crystal, symmetry, case, functional, result
ordered Al0.5Ga0.5Te, -, "Pb at the Ga position in a sheet, 20% Pb-doped", DFT (LDA), work function 4.49 eV
La2NiZnSb4, P-4m2, -, DFT (r2SCAN), density of states within about 0.4 eV of the Fermi level 0.365 states/eV per atom